crystal; method; interface energy [J/m²]
IrO2 on InP(110); r2SCAN meta-GGA; -3.24
WGe2/AlAs(001) interface; r2SCAN meta-GGA; 1.46
YAs on AlN(0001); r2SCAN meta-GGA; 1.67
VPd3 on O-terminated diamond(110); r2SCAN meta-GGA; -1.19
HfRh/In2AsP(110) interface; r2SCAN meta-GGA; 0.25
In/InP(110) interface; r2SCAN meta-GGA; 0.41
CuAl/6H-SiC(0001) interface; r2SCAN meta-GGA; 1.99
Cu/ZnO(10-10) interface; r2SCAN meta-GGA; 1.59
MoAl5/ZnTe(001) interface; r2SCAN meta-GGA; 1.15
CaSi/BAs(110) interface; r2SCAN meta-GGA; -0.32
NbPt2/GaAs(001) interface; r2SCAN meta-GGA; 1.10
ReO3/SiGe(001) interface; r2SCAN meta-GGA; -2.83
ZrNi2Si2 on SiGe(001); r2SCAN meta-GGA; 1.24
ErAu2/3C-SiC(110) interface; r2SCAN meta-GGA; 2.33
Ca/InAlP2(110) interface; r2SCAN meta-GGA; -2.27
MgLa/β-Ga2O3(100) interface; r2SCAN meta-GGA; -4.99
Lu on Cd2SeTe(110); r2SCAN meta-GGA; -2.75
Zr3Si2 on CdZnTe2(001); r2SCAN meta-GGA; -0.09
Zr3In/3C-SiC(001) interface; r2SCAN meta-GGA; 0.64
YGa6/Ge(110) interface; r2SCAN meta-GGA; 0.26
ZrIr3 on Ga2AsSb(001); r2SCAN meta-GGA; 0.52
MgY on Si(001); r2SCAN meta-GGA; -0.62
RuAl/AlP(001) interface; r2SCAN meta-GGA; 1.16
RuO2/BP(110) interface; r2SCAN meta-GGA; -2.66